TiSi2O6 (amorphous), reaction Si-O + NH3 → Si-NH2 + H-O of one molecule with one Si-O bond, reactant state with adjacent molecule, typical Si–O bond 1.6 Å, attacked Si with 4 O, leaving O bonded to 1 Si and 2 Ti, angles to the bond 100° and 151° by r2SCAN+rVV10 (remark: a learned potential made the glass; other bonds change too) -> attacked-Si Bader charge 3.23 e, net atomic charge of the leaving O from Bader analysis -1.48 e, net Bader charge on the reacting molecule's N -1.25 e, Bader charge on the transferred H atom 0.45 e
amorphous Y2Si2O7, reaction Si-O + NH3 → Si-NH2 + H-O of one molecule with one Si-O bond, at one 1.64 Å bond picked as typical, with the attacked Si bonded to 4 O, and the leaving O to 2 Si and 1 Y at angles of 101° and 121° to the bond, in the product by r2SCAN+rVV10 (remark: a learned potential made the glass; other bonds change too) -> attacked-Si Bader charge 3.21 e, net atomic charge of the leaving O from Bader analysis -1.53 e, net Bader charge on the reacting molecule's N -1.65 e, Bader charge on the transferred H atom 0.66 e